DFT results

crystal, space group, theory, remark, result
hexagonal Mo3VS8, "P-6m2, #187", SOGGA11, "doubtful: the run may have ended in a false, metastable or unconverged electronic or spin state", mean density of states in a window of roughly ±0.4 eV centred on EF 0.232 states/eV per atom; maximum local spin moment 0.000 Bohr magnetons
rhombohedral CaLa2GeO6, "R-3, #148", N12, -, formation enthalpy -2.87 eV/atom